Calculated properties

| Crystal | Space group | Case | Method | Remark | Result |
|---|---|---|---|---|---|
| Al4Sb3As | P-43m | Pd on Al's site | r2SCAN+rVV10, against HSE06's band edges | - | donor level below the CBM 1.02 eV; acceptor charge transition level referenced to the VBM 0.70 eV; deepest defect level measured from the nearest band edge 0.70 eV |
| InAl3P4 | P-43m | Cr on In's site | r2SCAN, against HSE06's band edges | - | donor level below the CBM 1.64 eV; acceptor charge transition level referenced to the VBM 1.55 eV; deepest defect level measured from the nearest band edge 0.86 eV |
| CdLu₂O₄ | Fd-3m | missing oxygen atom | r2SCAN, against HSE06's band edges | - | donor level below the CBM 1.24 eV; deepest defect level measured from the nearest band edge 1.37 eV |
| CdHg₂Te₂S | Cmc2₁ | fluorine interstitial defect | r2SCAN+rVV10, against HSE06's band edges | - | donor level below the CBM 0.40 eV; acceptor charge transition level referenced to the VBM 0.27 eV; deepest defect level measured from the nearest band edge 0.27 eV |
| HgAg₂GeTe₂S₂ | C2 | copper interstitial defect | a hydrogen-like model (on r2SCAN+rVV10's band mass) | a hydrogen-like estimate | donor level below the CBM 0.01 eV; deepest defect level measured from the nearest band edge 0.01 eV |
| TiS₂ | R-3m | chlorine interstitial defect | a hydrogen-like model (on r2SCAN+rVV10's band mass) | a hydrogen-like estimate | donor level below the CBM 0.00 eV; deepest defect level measured from the nearest band edge 0.00 eV |
| CdHg₂Te₂Se | Cmc2₁ | bromine interstitial defect | a hydrogen-like model (on r2SCAN+rVV10's band mass) | a hydrogen-like estimate | donor level below the CBM 0.00 eV; deepest defect level measured from the nearest band edge 0.00 eV |
| InAsSe₃ | Cmc2₁ | sulfur interstitial defect | r2SCAN+rVV10, against HSE06's band edges | - | donor level below the CBM 1.05 eV; deepest defect level measured from the nearest band edge 0.17 eV |
| SnHgCu₂Se₃S | Cm | lithium interstitial defect | a hydrogen-like model (on r2SCAN's band mass) | a hydrogen-like estimate | donor level below the CBM 0.01 eV; deepest defect level measured from the nearest band edge 0.01 eV |
| Mo₄Sr₅Ba₇N₁₆ | P2₁ | hafnium on the molybdenum site | r2SCAN, against HSE06's band edges | - | donor level below the CBM 1.94 eV; acceptor charge transition level referenced to the VBM 1.13 eV; deepest defect level measured from the nearest band edge 1.26 eV |
| pyrite-type SiN₂ | - | selenium on the nitrogen site | r2SCAN, against HSE06's band edges | - | donor level below the CBM 2.14 eV; acceptor charge transition level referenced to the VBM 4.81 eV; deepest defect level measured from the nearest band edge 2.14 eV |
| α-As₄S₄ | - | molybdenum on the arsenic site | r2SCAN+rVV10, against HSE06's band edges | - | donor level below the CBM 1.44 eV; acceptor charge transition level referenced to the VBM 1.60 eV; deepest defect level measured from the nearest band edge 0.82 eV; photon energy ħω_max at the maximum of the defect emission band 1.30 eV; classical capture barrier 3.14 eV |